1. InSbSSe2 [P3m1]: PET-OMAD-S+D3(BJ) (machine-learned potential) bulk modulus 54 GPa
2. MnFe2Ni [R-3m]: r²SCAN lowest optical phonon at the zone centre (negative if imaginary) 98.40 cm⁻¹
3. vanadium(IV) selenide (VSe2) [P63mc]: r²SCAN+D3(BJ) (remark: doubtful) energy of formation -0.83 eV per atom
4. Ca3SeC3 [P-6m2]: WC shear modulus (Hill average) 30.74 GPa, Young's modulus (Hill average) 79.36 GPa, elastic constant C11 113.2 GPa, elastic constant C12 64.27 GPa, elastic constant C13 21.38 GPa